Relaxed structures from a DFT study of these cases:
- Zr in place of one Si atom in the top plane of the Si-terminated TaSi2(10-12) surface
- Zr in place of one Si atom 0.4 Å below the Si-terminated TaSi2(10-12) surface
- Zr in place of one Si atom 1.9 Å below the Si-terminated TaSi2(10-12) surface
- Zr in place of one Si atom 4.2 Å below the Si-terminated TaSi2(10-12) surface

They can include metastable forms, forms that only their symmetry keeps from distorting, and reference structures, such as a clean host or a free molecule. Many lattices were held, and may come from another functional. Learned potentials proposed many of the starting structures, and made any amorphous part.

A slab (51 Si, 24 Ta and 1 Zr atoms), relaxed in rev-vdW-DF2 with the first 24 atoms held:
76
Lattice="9.6002 0 0 0 10.607 0 0 0 23.9" pbc="T T F"
Si 1.147 6.573 5.538
Si 5.947 6.573 5.538
Si 3.547 10.157 5.5
Si 8.347 10.157 5.5
Si 2.4 2.47 5.988
Si 7.2 2.47 5.988
Si 3.654 5.536 6.361
Si 8.454 5.536 6.361
Ta 1.2 9.047 6.38
Ta 6 9.047 6.38
Ta 0 1.433 6.81
Ta 4.8 1.433 6.81
Ta 1.2 4.425 7.24
Ta 6 4.425 7.24
Si 3.654 7.937 7.259
Si 8.454 7.937 7.259
Si 2.4 0.395 7.632
Si 7.2 0.395 7.632
Si 3.547 3.315 8.12
Si 8.347 3.315 8.12
Si 1.147 6.899 8.082
Si 5.947 6.899 8.082
Si 0 9.819 8.569
Si 4.8 9.819 8.569
Si 1.254 2.259 8.925
Si 6.055 2.263 8.928
Ta 3.587 5.785 8.977
Ta 8.386 5.789 8.979
Ta 2.39 8.768 9.41
Ta 7.187 8.77 9.413
Ta 3.596 1.16 9.825
Ta 8.398 1.162 9.84
Si 1.247 4.666 9.828
Si 6.04 4.672 9.826
Si 4.787 7.751 10.217
Si 9.591 7.751 10.215
Si 1.132 0.042 10.726
Si 5.932 0.048 10.728
Si 3.553 3.651 10.698
Si 8.355 3.656 10.682
Si 2.383 6.568 11.163
Si 7.176 6.579 11.156
Ta 1.216 2.528 11.535
Ta 6.009 2.536 11.544
Si 3.64 9.629 11.559
Si 8.443 9.644 11.56
Ta 0.003 5.577 11.962
Ta 4.801 5.57 11.979
Si 3.668 1.418 12.42
Ta 1.165 8.513 12.423
Ta 5.963 8.514 12.416
Si 8.476 1.449 12.454
Si 2.365 4.519 12.798
Si 7.18 4.505 12.758
Si 3.496 7.397 13.298
Si 8.342 7.432 13.265
Si 1.168 0.361 13.384
Si 5.983 0.364 13.358
Si 0.017 3.358 13.72
Si 4.823 3.278 13.789
Ta 3.574 9.866 14.132
Ta 8.379 9.893 14.145
Si 5.958 6.434 14.333
Si 1.164 6.274 14.42
Ta 2.424 2.321 14.459
Ta 7.214 2.334 14.514
Ta 3.584 5.216 14.927
Ta 8.326 5.265 14.884
Si 1.201 8.809 15.042
Si 5.988 8.901 15.054
Si 4.872 1.284 15.344
Si 0.035 1.297 15.407
Si 5.943 4.338 15.732
Si 3.893 7.652 15.699
Si 8.528 7.69 15.674
Zr 0.858 3.87 16.177

A slab (51 Si, 24 Ta and 1 Zr atoms), relaxed in rev-vdW-DF2 with the first 24 atoms held:
76
Lattice="9.6002 0 0 0 10.607 0 0 0 23.9" pbc="T T F"
Si 1.147 6.573 5.538
Si 5.947 6.573 5.538
Si 3.547 10.157 5.5
Si 8.347 10.157 5.5
Si 2.4 2.47 5.988
Si 7.2 2.47 5.988
Si 3.654 5.536 6.361
Si 8.454 5.536 6.361
Ta 1.2 9.047 6.38
Ta 6 9.047 6.38
Ta 0 1.433 6.81
Ta 4.8 1.433 6.81
Ta 1.2 4.425 7.24
Ta 6 4.425 7.24
Si 3.654 7.937 7.259
Si 8.454 7.937 7.259
Si 2.4 0.395 7.632
Si 7.2 0.395 7.632
Si 3.547 3.315 8.12
Si 8.347 3.315 8.12
Si 1.147 6.899 8.082
Si 5.947 6.899 8.082
Si 0 9.819 8.569
Si 4.8 9.819 8.569
Si 1.253 2.266 8.927
Si 6.051 2.265 8.926
Ta 3.59 5.789 8.978
Ta 8.388 5.79 8.978
Ta 2.388 8.77 9.412
Ta 7.192 8.766 9.413
Ta 3.596 1.16 9.819
Ta 8.397 1.162 9.828
Si 1.242 4.674 9.826
Si 6.042 4.673 9.827
Si 9.597 7.749 10.232
Si 4.79 7.752 10.218
Si 5.935 0.048 10.719
Si 1.135 0.051 10.728
Si 8.348 3.65 10.69
Si 3.55 3.655 10.693
Si 2.371 6.582 11.16
Si 7.186 6.567 11.161
Ta 1.203 2.539 11.539
Ta 6.008 2.54 11.541
Si 3.644 9.63 11.555
Si 8.453 9.633 11.558
Ta 0.001 5.553 11.976
Ta 4.802 5.565 11.984
Si 3.663 1.415 12.394
Si 8.457 1.43 12.432
Ta 1.179 8.533 12.443
Ta 5.976 8.508 12.408
Si 2.37 4.531 12.784
Si 7.191 4.511 12.787
Si 5.931 0.353 13.343
Si 3.513 7.425 13.286
Si 8.33 7.404 13.296
Si 1.115 0.391 13.381
Si 9.598 3.228 13.783
Si 4.81 3.287 13.787
Ta 3.537 9.895 14.141
Ta 8.318 9.896 14.127
Si 1.179 6.404 14.318
Si 5.997 6.429 14.307
Ta 2.447 2.337 14.424
Ta 7.177 2.296 14.469
Ta 8.415 5.203 14.939
Ta 3.599 5.252 14.921
Si 5.978 8.903 15.053
Si 1.132 9.098 15.134
Si 4.846 1.305 15.339
Si 1.201 4.25 15.736
Si 5.964 4.34 15.711
Si 3.853 7.688 15.684
Si 8.727 7.657 15.683
Zr 0.192 1.292 15.797

A slab (51 Si, 24 Ta and 1 Zr atoms), relaxed in rev-vdW-DF2 with the first 24 atoms held:
76
Lattice="9.6002 0 0 0 10.607 0 0 0 23.9" pbc="T T F"
Si 1.147 6.573 5.538
Si 5.947 6.573 5.538
Si 3.547 10.157 5.5
Si 8.347 10.157 5.5
Si 2.4 2.47 5.988
Si 7.2 2.47 5.988
Si 3.654 5.536 6.361
Si 8.454 5.536 6.361
Ta 1.2 9.047 6.38
Ta 6 9.047 6.38
Ta 0 1.433 6.81
Ta 4.8 1.433 6.81
Ta 1.2 4.425 7.24
Ta 6 4.425 7.24
Si 3.654 7.937 7.259
Si 8.454 7.937 7.259
Si 2.4 0.395 7.632
Si 7.2 0.395 7.632
Si 3.547 3.315 8.12
Si 8.347 3.315 8.12
Si 1.147 6.899 8.082
Si 5.947 6.899 8.082
Si 0 9.819 8.569
Si 4.8 9.819 8.569
Si 1.26 2.265 8.929
Si 6.056 2.272 8.919
Ta 3.59 5.791 8.978
Ta 8.389 5.788 8.981
Ta 2.392 8.763 9.422
Ta 7.199 8.766 9.425
Ta 3.603 1.165 9.823
Ta 8.399 1.159 9.813
Si 1.237 4.682 9.831
Si 6.045 4.682 9.826
Si 0 7.745 10.229
Si 4.798 7.747 10.223
Si 1.134 0.061 10.677
Si 5.936 0.053 10.7
Si 8.373 3.64 10.705
Si 3.52 3.662 10.701
Si 2.38 6.561 11.17
Si 7.188 6.563 11.176
Ta 1.196 2.523 11.535
Ta 5.983 2.556 11.526
Si 3.665 9.637 11.545
Si 8.459 9.641 11.587
Ta 4.801 5.552 11.98
Ta 9.594 5.566 11.993
Si 8.332 1.432 12.362
Si 3.683 1.454 12.418
Ta 1.199 8.54 12.43
Ta 5.994 8.514 12.417
Si 7.275 4.472 12.819
Si 2.291 4.473 12.859
Si 1.233 0.418 13.198
Si 5.938 0.336 13.287
Si 3.542 7.429 13.277
Si 8.341 7.449 13.327
Si 4.817 3.363 13.738
Ta 3.539 9.909 14.134
Ta 8.429 9.949 14.179
Zr 0.006 2.637 14.31
Si 1.182 6.367 14.259
Si 6.025 6.442 14.279
Ta 7.033 2.309 14.465
Ta 2.615 2.304 14.595
Ta 3.637 5.304 14.921
Ta 8.434 5.267 14.968
Si 1.247 8.753 15.102
Si 5.994 9.014 15.07
Si 4.943 1.164 15.388
Si 0.969 0.475 15.605
Si 5.975 4.424 15.726
Si 3.93 7.728 15.692
Si 1.324 4.482 15.804
Si 8.744 7.667 15.761

A slab (51 Si, 24 Ta and 1 Zr atoms), relaxed in rev-vdW-DF2 with the first 24 atoms held:
76
Lattice="9.6002 0 0 0 10.607 0 0 0 23.9" pbc="T T F"
Si 1.147 6.573 5.538
Si 5.947 6.573 5.538
Si 3.547 10.157 5.5
Si 8.347 10.157 5.5
Si 2.4 2.47 5.988
Si 7.2 2.47 5.988
Si 3.654 5.536 6.361
Si 8.454 5.536 6.361
Ta 1.2 9.047 6.38
Ta 6 9.047 6.38
Ta 0 1.433 6.81
Ta 4.8 1.433 6.81
Ta 1.2 4.425 7.24
Ta 6 4.425 7.24
Si 3.654 7.937 7.259
Si 8.454 7.937 7.259
Si 2.4 0.395 7.632
Si 7.2 0.395 7.632
Si 3.547 3.315 8.12
Si 8.347 3.315 8.12
Si 1.147 6.899 8.082
Si 5.947 6.899 8.082
Si 0 9.819 8.569
Si 4.8 9.819 8.569
Si 1.253 2.26 8.891
Si 6.057 2.269 8.937
Ta 3.598 5.787 8.981
Ta 8.392 5.781 8.988
Ta 2.389 8.77 9.412
Ta 7.187 8.775 9.412
Ta 3.587 1.164 9.837
Ta 8.394 1.156 9.815
Si 1.258 4.666 9.823
Si 6.051 4.676 9.837
Si 4.787 7.758 10.217
Si 9.592 7.754 10.225
Si 1.116 0.02 10.723
Si 5.92 0.058 10.721
Si 3.57 3.657 10.689
Si 8.383 3.63 10.753
Si 2.392 6.588 11.163
Si 7.171 6.573 11.165
Ta 1.263 2.484 11.456
Ta 5.993 2.554 11.561
Si 3.64 9.64 11.55
Si 8.437 9.633 11.565
Ta 9.597 5.648 11.926
Ta 4.805 5.562 11.994
Si 8.398 1.409 12.402
Ta 5.959 8.513 12.41
Si 3.66 1.45 12.462
Ta 1.163 8.522 12.466
Si 2.381 4.511 12.767
Si 7.195 4.527 12.884
Si 5.946 0.345 13.338
Si 1.161 0.449 13.328
Si 3.5 7.417 13.307
Si 8.284 7.416 13.335
Si 4.798 3.309 13.808
Zr 0.037 3.413 13.784
Ta 3.555 9.877 14.121
Ta 8.347 9.895 14.134
Si 1.144 6.376 14.304
Si 5.967 6.44 14.337
Ta 7.156 2.25 14.544
Ta 2.483 2.298 14.642
Ta 3.572 5.271 14.956
Ta 8.342 5.369 15.121
Si 5.999 8.936 15.058
Si 1.195 9.172 15.112
Si 0.071 1.179 15.435
Si 4.826 1.271 15.366
Si 5.918 4.355 15.748
Si 3.957 7.705 15.7
Si 8.848 7.778 15.705
Si 1.267 4.5 15.951

A slab (51 Si, 24 Ta and 1 Zr atoms), relaxed in rev-vdW-DF2 with the first 24 atoms held:
76
Lattice="9.6002 0 0 0 10.607 0 0 0 23.9" pbc="T T F"
Si 1.147 6.573 5.538
Si 5.947 6.573 5.538
Si 3.547 10.157 5.5
Si 8.347 10.157 5.5
Si 2.4 2.47 5.988
Si 7.2 2.47 5.988
Si 3.654 5.536 6.361
Si 8.454 5.536 6.361
Ta 1.2 9.047 6.38
Ta 6 9.047 6.38
Ta 0 1.433 6.81
Ta 4.8 1.433 6.81
Ta 1.2 4.425 7.24
Ta 6 4.425 7.24
Si 3.654 7.937 7.259
Si 8.454 7.937 7.259
Si 2.4 0.395 7.632
Si 7.2 0.395 7.632
Si 3.547 3.315 8.12
Si 8.347 3.315 8.12
Si 1.147 6.899 8.082
Si 5.947 6.899 8.082
Si 0 9.819 8.569
Si 4.8 9.819 8.569
Si 1.255 2.271 8.938
Si 6.049 2.27 8.944
Ta 3.587 5.785 8.974
Ta 8.383 5.78 8.967
Ta 7.156 8.759 9.304
Ta 2.393 8.785 9.402
Ta 3.595 1.163 9.839
Ta 8.386 1.225 9.837
Si 1.237 4.671 9.839
Si 6.045 4.687 9.836
Si 0.024 7.735 10.196
Si 4.781 7.755 10.215
Si 5.931 0.033 10.717
Si 1.137 0.073 10.727
Si 3.558 3.665 10.711
Si 8.348 3.696 10.726
Si 2.386 6.557 11.137
Si 7.203 6.66 11.15
Si 3.625 9.657 11.549
Ta 1.226 2.565 11.571
Ta 6.013 2.557 11.572
Zr 8.32 9.59 11.72
Ta 4.815 5.589 11.991
Ta 9.596 5.61 12.002
Ta 1.236 8.469 12.449
Si 3.681 1.441 12.451
Si 8.448 1.586 12.481
Ta 5.84 8.474 12.514
Si 2.38 4.532 12.802
Si 7.174 4.547 12.82
Si 3.485 7.398 13.321
Si 1.122 0.317 13.427
Si 6.045 0.35 13.411
Si 8.301 7.459 13.424
Si 0.005 3.317 13.837
Si 4.797 3.297 13.824
Ta 3.57 9.89 14.125
Si 1.183 6.439 14.348
Si 5.972 6.441 14.371
Ta 2.388 2.329 14.479
Ta 8.38 9.923 14.491
Ta 7.177 2.376 14.555
Ta 3.584 5.26 14.943
Ta 8.399 5.28 14.955
Si 1.254 8.882 15.125
Si 5.946 8.926 15.181
Si 4.85 1.281 15.349
Si 0.074 1.349 15.412
Si 1.191 4.371 15.74
Si 3.898 7.702 15.728
Si 5.951 4.38 15.753
Si 8.719 7.674 15.83
